DFT results

rhombohedral Mg3Ni(O2)4 (space group R-3) by r²SCAN+U => formation energy -1.68 eV per atom